| Crystal | Space group | Method | Lowest zone-center optical phonon frequency (negative if imaginary) [cm^-1] |
|---|---|---|---|
| Ta2W5 | R-3m | MACE-MPA-0 (machine-learned potential) | 130.2 |
| Hf2Zr2N3 | C2/m | DFT (PBEsol) | 128.1 |
| Ca8PtIn2 | C2/m | SevenNet-0 (machine-learned potential) | 16.15 |
| IrInO4 | I41md | DFT (PBEsol) | 96.87 |